DFT results

Compound, Space group, Case, Method, Result
orthorhombic intermetallic Co₂Pt₂NiAl₅, Amm2, +2.4% uniaxial deformation along [010], PBEsol, longest distance from Pt to its first shell of neighbours 3.146 Å; mean transverse strain -0.987 %
orthorhombic intermetallic Nb₂PtPd₃, Pmm2, biaxially strained by -0.75% in the (100) plane, r2SCAN, longest distance from Pt to its first shell of neighbours 2.846 Å; strain normal to the (100) plane 0.753 %